Computed values

| compound | system | functional | remark | result |
|---|---|---|---|---|
| a-HfO2 with a surface OH coverage of 6.7 per nm² | reaction O-H* + HfCp(OMe)3 → O-Hf(C5H5)(OMe)2* + MeOH (HfCp(OMe)3 = (cyclopentadienyl)trimethoxohafnium) at a full inhibitor layer of butanethiol (bound by BuSH + OH* → C4H9S* + H2O; 3.3 per nm²), less one molecule per cell,, 1.19 nm² cell, gas at 10 Pa | transition-state theory on optB88-vdW//r2SCAN+rVV10 | not checked against measurements; one patch of a glass that a learned potential made; with estimated vibrations | log10 of the net turnover frequency in s⁻¹ at 150 °C, neglecting competing reactions 4.1; log10 of the net turnover frequency in s⁻¹ at 250 °C, neglecting competing reactions 4.0; log10 of the net turnover frequency in s⁻¹ at 350 °C, neglecting competing reactions 3.1 |
| TiN(111), with a full layer of F in the places of the next N | reaction F* + MoO2Cl2 → MoO2FCl2* (bound by one of its O in the place of that F), 0.93 nm² cell, gas at 10 Pa | transition-state theory on rev-vdW-DF2//r2SCAN+rVV10 | this method missed its lab check on sticking probabilities; a higher saddle may lie on the way; includes a rearrangement of the surface; the saddle may be that of another motion | activation energy for reaction out of the adsorbed state from the Arrhenius equation at 250 °C 0.02 eV; log10 of the first-order rate constant for reaction of the adsorbed species, in s⁻¹, at 250 °C 12.8; log10 of the forward turnover frequency in s⁻¹ at 250 °C, neglecting the reverse reaction -0.9 |